Calculations on Ti4FeAu3 (P4/mmm) (+0.75% biaxial strain in the (110) plane) with TM yield a N(E) within ~0.2 eV of EF of 1.115 states/eV per atom.
Calculations on MgCuZn2Se4 (I-42m, #121) with mBEEF yield a N(E) within ~0.2 eV of EF of 0.683 states/eV per atom.
Calculations on NiB4 (R-3m, #166) ((0001) in-plane biaxial strain of -0.8%) with OFR2 yield a N(E) within ~0.2 eV of EF of 0.169 states/eV per atom, a strain energy Es of 1.252 meV per atom and a mean in-plane normal stress in the tension-positive convention of -3.338 GPa.
Calculations on Sr2N (distrontium nitride) (R-3m, #166) (in the Ba2N lattice) with r²SCAN+rVV10 yield a N(E) within ~0.2 eV of EF of 0.281 states/eV per atom and an avg. Fermi velocity vF of 5.408 10⁵ m/s.
Calculations on Rh3Ag2Cu2 (I4mm) with r²SCAN yield a N(E) within ~0.2 eV of EF of 0.916 states/eV per atom.
With HSE06, we obtain for CuPtNiGa (P4/nmm, #129) a N(E) within ~0.2 eV of EF of 0.258 states/eV per atom.
Calculations on MgLaCu2 (Fm-3m) with r²SCAN yield a N(E) within ~0.2 eV of EF of 0.814 states/eV per atom and an avg. Fermi velocity vF of 4.146 10⁵ m/s.
Calculations on TiMo3 (Immm, #71) with rSCAN yield a N(E) within ~0.2 eV of EF of 0.629 states/eV per atom and an avg. Fermi velocity vF of 5.263 10⁵ m/s.
Calculations on GeSb2Se2Te2 (R-3m, #166) with LDA yield a N(E) within ~0.2 eV of EF of 0.458 states/eV per atom.
Calculations on W4Ni3 (P6/mmm) with LDA yield a N(E) within ~0.2 eV of EF of 1.073 states/eV per atom.
Calculations on Ca2Ir3As4 (P4mm, #99) with PBEsol (remark: doubtful) yield a N(E) within ~0.2 eV of EF of 0.407 states/eV per atom.
Calculations on Ru3CoAl4 (I4/mmm) with r²SCAN yield a N(E) within ~0.2 eV of EF of 0.604 states/eV per atom.